Calculated properties

ScPtAg (P4/nmm); GGA-PBEsol; density of states N(E) averaged over approximately EF ± 0.2 eV: 0.528 states/eV per atom; Voigt–Reuss–Hill shear modulus: 32.02 GPa; VRH Young's modulus: 88.35 GPa; C11: 138.4 GPa; C12: 130.2 GPa; C13: 89.36 GPa
LaPdCuSn2(100) surface (P4/nmm, no. 129), film thickness 6.7 Å; HSE; density of states N(E) averaged over approximately EF ± 0.2 eV: 0.596 states/eV per atom
TiTa (P4/nmm, no. 129); HSE; density of states N(E) averaged over approximately EF ± 0.2 eV: 1.419 states/eV per atom; average band velocity magnitude at EF: 4.010 10⁵ m/s
MgAg3Zn3 (P63/m), (10-10) surface, 13.0 Å film; HSE12; density of states N(E) averaged over approximately EF ± 0.2 eV: 0.239 states/eV per atom
Cr2RhN (R3m, no. 160); r2SCAN+rVV10; density of states N(E) averaged over approximately EF ± 0.2 eV: 0.862 states/eV per atom; average band velocity magnitude at EF: 2.748 10⁵ m/s
LaIr4Ge6, (001)-oriented film, slab thickness of about 9 Å, indexed in the ordered cell, Ge atoms nearest the surface replaced with Si; GGA-PBEsol; density of states N(E) averaged over approximately EF ± 0.2 eV: 0.315 states/eV per atom
Mg4Rh2Ag3 (P-3m1, no. 164); LDA; density of states N(E) averaged over approximately EF ± 0.2 eV: 0.317 states/eV per atom
Ru5Pt2(010) surface (Immm, no. 71), film thickness 7.6 Å; GGA-PBEsol; density of states N(E) averaged over approximately EF ± 0.2 eV: 1.220 states/eV per atom
Ti2WAl(110) surface (P4/mmm, no. 123), film thickness 11.4 Å; GGA-PBEsol; density of states N(E) averaged over approximately EF ± 0.2 eV: 0.893 states/eV per atom
PdPtSb2 (P-3m1); LDA; density of states N(E) averaged over approximately EF ± 0.2 eV: 0.508 states/eV per atom; average band velocity magnitude at EF: 6.838 10⁵ m/s
V5GaAl2 (I4/mmm, no. 139); LDA; density of states N(E) averaged over approximately EF ± 0.2 eV: 0.858 states/eV per atom
Fe3Pt, (100)-oriented film, ~7 Å thick; r²SCAN; density of states N(E) averaged over approximately EF ± 0.2 eV: 0.663 states/eV per atom; spin polarization near the Fermi level: -62.21 %; highest spin magnetic moment among all atomic sites: 3.415 μB
La4In3(10-10) surface (R-3, no. 148), film thickness 8.4 Å; r²SCAN; density of states N(E) averaged over approximately EF ± 0.2 eV: 0.875 states/eV per atom
titanium monofluoride (R-3m, no. 166), isolated sheet, 1 ML; MS-PBEl; density of states N(E) averaged over approximately EF ± 0.2 eV: 0.325 states/eV per atom
W3MoCr2(101) surface (P4/mmm, no. 123), film thickness 11.6 Å; v2-sregTM; density of states N(E) averaged over approximately EF ± 0.2 eV: 0.888 states/eV per atom
MgNb2Rh3(101) surface (P4/mmm, no. 123), film thickness 11.2 Å; optB88-vdW; density of states N(E) averaged over approximately EF ± 0.2 eV: 0.777 states/eV per atom